Calculated properties

gaseous FeF(CO)3⁻ (triplet, anion of: tricarbonylfluoroiron) was studied in ωB97X-D3(BJ), where its internuclear separation R(Fe–F) equals 1.875 Å, its distance from central Fe to ligand C equals 1.827 Å, its carbon–iron–carbon angle equals 97 ° and its C–Fe–F angle equals 120 °. gaseous FeF(CO)3 (name: tricarbonylfluoroiron) was studied in ωB97X-D3(BJ) (remark: a ground state's spin is unsure), where its internuclear separation R(Fe–F) equals 1.811 Å, its distance from central Fe to ligand C equals 1.958 Å, its carbon–iron–carbon angle equals 109 °, its smallest C–Fe–F bond angle equals 109 ° and its largest ∠C–Fe–F equals 110 °. Within ωB97X-D3(BJ), gaseous FeF(CO) (name: carbonylfluoroiron) is found to have an internuclear separation R(Fe–F) of 1.810 Å, an internuclear separation R(Fe–C) of 1.821 Å and a C–Fe–F angle of 179 °. Within ωB97X-D3(BJ), gaseous FeF2⁻ (quartet, anion of: iron difluoride) is found to have a distance from central Fe to ligand F of 1.821 Å and a fluorine–iron–fluorine angle of 180 °. gaseous FeF2(CO) (name: carbonyldifluoroiron) was studied in ωB97X-D3(BJ), where its distance from central Fe to ligand F equals 1.786 Å, its internuclear separation R(Fe–C) equals 2.219 Å, its smallest C–Fe–F bond angle equals 99 °, its largest ∠C–Fe–F equals 100 ° and its fluorine–iron–fluorine angle equals 161 °.